{"formula": "SrPt5Ge2 (110)", "sg": "Immm, #71", "xc": "r²SCAN", "workfunction [eV]": 3.88}
{"formula": "KWO3 (11-22)", "sg": "P63/mmc, #194", "xc": "r²SCAN+rVV10", "workfunction [eV]": 3.63}
{"formula": "LiY7GeSi7", "sg": "Pmmn", "case": "(001) surface", "xc": "r²SCAN", "workfunction [eV]": 3.44}
{"formula": "Nb2VTe4 (101)", "sg": "C2/m, #12", "xc": "r²SCAN", "workfunction [eV]": 4.65}
{"formula": "Sc7O6N2", "sg": "P-1", "case": "(001) surface", "xc": "r²SCAN", "workfunction [eV]": 2.40}
{"formula": "Zr4Ge3Si5 (001)", "sg": "I-4m2, #119", "xc": "r²SCAN", "workfunction [eV]": 4.42}
{"formula": "B2 MnNi (210)", "sg": "Pm-3m, #221", "xc": "r²SCAN", "workfunction [eV]": 4.19}
{"formula": "Pa3Ge", "sg": "I-42m", "case": "(110) surface", "xc": "r²SCAN", "workfunction [eV]": 3.17}
{"formula": "Zr4SnB2N2", "sg": "P-6m2", "case": "(0001) surface", "xc": "r²SCAN", "workfunction [eV]": 4.90}
{"formula": "Ta2NiRu (112)", "sg": "Cmcm, #63", "xc": "r²SCAN", "workfunction [eV]": 4.11}
{"formula": "Pd2RhTe2Se (001)", "sg": "Pnma, #62", "xc": "PBEsol", "workfunction [eV]": 4.71}
{"formula": "Pt4Au3In (111)", "sg": "P4/mmm, #123", "xc": "r²SCAN", "workfunction [eV]": 5.05}